Simulation summary

1. scheelite LiYF₄: r2SCAN0 theoretical smallest direct gap 11.67 eV, density 4.06 g/cm³, formation energy with respect to competing phases -8 meV atom⁻¹; vs measured: optical gap = 10.5 eV (host band transition energy), density = 3.99 g/cm³ (tetragonal, single crystal, undoped)